Simulation summary

Calculations on the band of the torsion of OH bonded to Si (mixed with the antisymmetric Si-O stretch of O bonded to two Si; one mode per cell) at the reacting site after the step O-H* + SiMe3(NC4H8) → O-SiMe2(NC4H8)* + CH4 on (101)-oriented alpha-cristobalite SiO₂ with 4.9 Q3 Si-OH surface sites per nm² (1.6 nm² cell) with rev-vdW-DF2 (remark: such values missed their lab check in r2SCAN+rVV10; the product may have lower forms) yield a harmonic normal-mode frequency of 1101 cm-1.